Calculations on cubic Rb3Sb (Fm-3m) with derived from diffusion Monte Carlo on cohesion (with LDA's fixed nodes, against r²SCAN+rVV10) yield a downward DMC correction to the cohesive energy of 0.08 eV atom⁻¹.